DFT results

## scandium aluminum nitride (ScAl2N3) in #119
PBEsol results
remark: doubtful
electron effective mass: 0.46 m0